We ran DFT-PBEsol on GaB$_4$N$_5$ (R3m) ((10$\bar{1}$0) biaxial strain, ε = -1%) and found that its atomic volume is 6.8 Å³ per atom.